Simulation summary

We ran AFQMC on cohesion (against r²SCAN+rVV10) on orthorhombic GeTe in Pnma and found that its auxiliary-field quantum Monte Carlo correction to the cohesive energy is -0.12 eV atom⁻¹. When zircon-type CeSiO₄ is calculated with r2SCAN meta-GGA, the computed electronic band gap is 1.85 eV. When trigonal Ca₂MgO₃ in P3̄m1 is calculated with AFQMC on cohesion (against r²SCAN), the auxiliary-field quantum Monte Carlo correction to the cohesive energy is -0.15 eV atom⁻¹. We ran r2SCAN meta-GGA on Sc4SbS3 in Cmmm and found that its atomic volume is 19.6 Å3/atom.